With r²SCAN+rVV10, we obtain for C$_{3}$H$_{9}$N$_{9}$O$_{2}$ [P2$_{1}$] a C$_{11}$ of 22.4 GPa, a C$_{12}$ of 13.1 GPa, a C$_{13}$ of 11.8 GPa, a C$_{22}$ of 38.1 GPa, a C$_{23}$ of 27.6 GPa and a C$_{33}$ of 51.7 GPa.

Calculations on ZnFeP$_{2}$O$_{7}$ [P-1] with r²SCAN+U yield a C$_{24}$ of 5.1 GPa, a C$_{25}$ of 9.9 GPa, a C$_{26}$ of 5.3 GPa, a C$_{34}$ of 5.7 GPa, a C$_{35}$ of 13.9 GPa and a C$_{36}$ of -2.9 GPa.

Calculations on ordered Sr$_{0.2}$Ca$_{0.8}$Se [C2/m] with r²SCAN+rVV10 yield a C$_{11}$ of 91.1 GPa, a C$_{12}$ of 36.9 GPa, a C$_{13}$ of 28.6 GPa, a C$_{22}$ of 97.0 GPa, a C$_{23}$ of 22.6 GPa and a C$_{33}$ of 105 GPa.

Calculations on Ag$_{6}$SbAsS$_{6}$ [R3] with r2SCAN yield a C$_{15}$ of 0.1 GPa.

Calculations on YCoSn$_{2}$ [Cmcm] with r2SCAN yield a C$_{44}$ of 32.8 GPa, a C$_{55}$ of 76.1 GPa and a C$_{66}$ of 44.6 GPa.

Calculations on PdP2S6 [C2] with r²SCAN+rVV10 yield a C$_{44}$ of 5.4 GPa, a C$_{55}$ of 7.9 GPa, a C$_{66}$ of 36.1 GPa, a C$_{15}$ of -0.4 GPa, a C$_{25}$ of -0.6 GPa and a C$_{35}$ of 0.1 GPa.

With r2SCAN, we obtain for PtGaS [P2$_{1}$] a C$_{44}$ of 55.8 GPa, a C$_{55}$ of 64.7 GPa, a C$_{66}$ of 63.3 GPa, a C$_{15}$ of 11.8 GPa, a C$_{25}$ of -17.3 GPa and a C$_{35}$ of -12.9 GPa.

Calculations on C10H10Cl2HgN6O2 [P-1] with r²SCAN+rVV10 yield a C$_{11}$ of 24.5 GPa, a C$_{12}$ of 15.1 GPa, a C$_{13}$ of 6.2 GPa, a C$_{22}$ of 24.3 GPa, a C$_{23}$ of 14.3 GPa and a C$_{33}$ of 37.2 GPa.